Simulation summary

1. clean β2(2×4) reconstruction of GaAs(001), neutral Mg atom on Ga's site, A = 2.55 nm² per surface cell: HSE06-D3(BJ)//r2SCAN+rVV10 (remark: r2SCAN+rVV10 missed its lab check; a carrier lies partly on the slab's underside; its electronic state is in doubt; may include the trapping of the dopant's carrier) energy change on moving the atom from the sixth atomic layer to a fourfold second-layer site, negative if favourable 0.02 eV, segregation energy from the sixth atomic layer to the second atomic layer (a threefold site), negative if favourable -0.47 eV, layer-6-to-layer-4 segregation energy, negative values favour segregation -0.50 eV